DFT results

α-quartz SiO2(10-10) with 7.6 vicinal silanols per nm², etch step (*O)SiF3 + HF(g) + NH3(g) → *OH + NH3(g) + SiF4(g) (HF breaking the last Si-O back bond, with NH3 as the proton's relay; once the site has reacted with 2 HF), 1.31 nm² cell | HSE06-D3(BJ)//r²SCAN+rVV10 | computed band gap of the thin slab before the reaction step, including surface states 7.29 eV | highest occupied orbital energy of the initial slab on the absolute vacuum scale -9.28 eV | pre-reaction lowest unoccupied energy level of the slab with respect to vacuum -2.00 eV | computed electronic gap of the thin product slab (surface states included, no gas-phase products present) 7.45 eV | vacuum-referenced energy of the slab's highest occupied state after reaction and desorption of any volatile product -9.05 eV | lowest unoccupied energy level of the slab relative to vacuum after the reaction step and removal of any gaseous product -1.60 eV
amorphous In-Ga-Zn oxide (In:Ga:Zn = 1:2:1), O atom (bonded to 1 In, 1 Ga and 2 Zn; 2.95 Å from the defect) at an O vacancy holding one H (charge -1; as H on metal; the missing O was bonded to 2 In and 1 Ga; nearest metals Zn at 1.6 Å, Ga at 1.7 Å, In at 2.3 Å, In at 2.5 Å and In at 3.7 Å) | HSE06 on r²SCAN geometries (remark: such values missed their lab check; a learned potential made the glass; metals trap two of the electrons, and in HSE06 such forms are almost never as stable as charge +1) | ¹⁷O quadrupolar coupling constant C_Q 3.01 MHz